DFT results

[BLYP] Zr3TiS4Se4, sheet (remark: doubtful): electron affinity χ = 5.02 eV
[r²SCAN] CaY2Se4 (Imma), (110) surface, 11.6 Å film: electron affinity χ = 3.46 eV
[HSE] calcium metagermanate perovskite (#62), (001)-oriented surface, film thickness 7.9 Å: electron affinity χ = 4.01 eV
[r²SCAN] monoclinic Be2Zn3SSe4 (#8), (010)-oriented surface, film thickness 3.8 Å: electron affinity χ = 2.78 eV
[HISS] tetragonal ordered CdS0.2Se0.8 (#119), (100)-oriented surface, film thickness 6.4 Å: electron affinity χ = 3.76 eV
[r2SCAN+D3(BJ)-ATM] monoclinic ZrSnS4 (#4), (100)-oriented surface, film thickness 12.5 Å: electron affinity χ = 5.91 eV
[HSE] Sr2ZnPAs (Cmc21), (100) surface, 4.2 Å film: electron affinity χ = 2.19 eV
[GGA-PBEsol] orthorhombic ordered Mg0.5Zn0.5S (#62), (100)-oriented surface, film thickness 9.4 Å: electron affinity χ = 3.51 eV
[r2SCAN+D3(BJ)] trigonal Rb2RhF6 (#164), (11-20)-oriented surface, film thickness 5.9 Å: electron affinity χ = 5.37 eV
[LAK] orthorhombic Tl2Pd3Se4 (#69), (110)-oriented surface, film thickness 10.8 Å: electron affinity χ = 4.67 eV
[sX-LDA] cubic Rb2PtH6 (#225), (110)-oriented surface, film thickness 6.0 Å: electron affinity χ = 1.26 eV
[GGA-PBEsol] K2Pb2AsSb (P3m1), (11-20) surface, 4.4 Å film: electron affinity χ = 1.98 eV
[r²SCAN] Ti2FeCoSb2 (R3m), (11-20) surface, 6.2 Å film (remark: doubtful): electron affinity χ = 4.14 eV
[r2SCAN+rVV10] hexagonal PbSe (lead selenide) (#194), (10-10)-oriented surface, film thickness 10.9 Å: electron affinity χ = 4.23 eV [observed: PbSe (Fm-3m): electron affinity 4.2 eV]
[sX-LDA] trigonal MgPb2SSe2 (#156), (11-20)-oriented surface, film thickness 6.1 Å: electron affinity χ = 4.00 eV
[r²SCAN] tetragonal ZnCN2 (zinc cyanamide) (#122), (110)-oriented surface, film thickness 12.4 Å: electron affinity χ = 2.83 eV
[HSE] tetragonal Sr2CoTcO6 (#87), (100)-oriented surface, film thickness 10.9 Å (remark: not the ground state): electron affinity χ = 4.29 eV
[rev-vdW-DF2] rhombohedral LaHCl2 (#160), two-dimensional crystal, 1-layer: electron affinity χ = 3.63 eV
[r²SCAN] orthorhombic Ti3Pt3Ge2Si (#44), (100)-oriented surface, film thickness 4.2 Å: electron affinity χ = 4.10 eV
[HISS] orthorhombic YWN3 (#26), (010)-oriented surface, film thickness 5.9 Å: electron affinity χ = 3.52 eV
[HLE16] scheelite-type cesium pertechnetate (#88), (001)-oriented surface, film thickness 3.5 Å: electron affinity χ = 5.57 eV
[r²SCAN] CdZn4Se4Te (I-4m2), (100) surface, 6.2 Å film: electron affinity χ = 3.71 eV
[sX-LDA] HfSn2S6, Bi substituting for Sn in a sheet, 1/8 substitution: electron affinity χ = 7.08 eV
[GGA-PBEsol] tetragonal AgSbS2 (silver antimony sulfide) (#99), (100)-oriented surface, film thickness 8.2 Å: electron affinity χ = 4.55 eV
[LDA] Zr2Ni2GaSb (I-42d), (110) surface, 4.2 Å film: electron affinity χ = 4.00 eV
[LDA] tetragonal LaZnPO (#129), (100)-oriented surface, film thickness 12.0 Å: electron affinity χ = 3.01 eV
[r²SCAN] CdSeO4 (Pmn21), (100) surface, 6.6 Å film: electron affinity χ = 5.20 eV
[GGA-PBEsol] rhombohedral LiF2H (#166), (10-10)-oriented surface, film thickness 4.3 Å: electron affinity χ = 1.93 eV
[GGA-PBEsol] Cs2SiH6 (P-3m1), (11-20) surface, 5.7 Å film: electron affinity χ = 1.77 eV
[r²SCAN] Na2CN2 (C2/m), (010) surface, 4.9 Å film: electron affinity χ = 1.17 eV
[GGA-PBEsol] monoclinic K2HOBr (#11), (100)-oriented surface, film thickness 19.0 Å: electron affinity χ = 1.06 eV
[LDA] Tl2Cu2HfS4 (C2/m), (010) surface, 5.6 Å film: electron affinity χ = 3.70 eV